When FeSnPb (space group Ima2) (spins alternating (001) planes) is calculated with DFT-r2SCAN, the magnetization M is 0.0 μ_B/atom.

When CGe₂Si₅ (space group Pmm2) is calculated with DFT (LDA), the atomic volume is 17 Å³/atom.

When WCrFe (space group Imma) is calculated with DFT-r2SCAN, the computed electronic band gap is 0.0 eV.

When Nb₂CoAl₄ (space group Cm) (spins ferromagnetic) is calculated with DFT-r2SCAN, the mean density of states in a window of roughly ±0.4 eV centred on E_F is 0.415 states/eV per atom, the spin polarization near the Fermi level is -12.04 % and the max. atomic spin moment m_s is 1.496 μ_B.

When Mn2IrCo2PdAl2 (space group Imma) is calculated with SevenNet-l3i5 (machine-learned potential), the formation energy per atom is -0.4 eV atom⁻¹.

When ordered CuIn₀.₅Al₀.₅SSe (space group P1) (at 1.5 GPa) is calculated with DFT-HSE06, the atomic volume is 21 Å³/atom.

When ordered InSb₂O₄Br₀.₅Cl₀.₅ (space group I4/mmm) is calculated with DFT-r2SCAN, the atomic volume is 15 Å³/atom.

We ran DFT-r2SCAN on Pt₂Ni₃TiAl₆ (space group Amm2) (+2.25% uniaxial strain along [100], other dimensions held) and found that its computed electronic band gap is 0.0 eV.

We ran DFT-PBEsol on AgAu₇CuSn₂ (space group Cm) (-0.75% uniaxial strain along [100]) and found that its mean density of states in a window of roughly ±0.4 eV centred on E_F is 0.318 states/eV per atom, its energy relative to the unstrained structure is 0.112 meV per atom and its uniaxial tensile stress (negative in compression) is -0.309 GPa.

We ran RPA@r2SCAN on Zr₄RuAlC₂ (space group P-6m2) and found that its formation energy per atom is -0.6 eV atom⁻¹.

We ran DFT (LDA) on In4SnS4 (space group Pa-3) and found that its formation energy per atom is -0.6 eV atom⁻¹.

We ran r2SCAN-L on HZnOF (space group Pmn2₁) and found that its computed min. direct gap is 3.011 eV.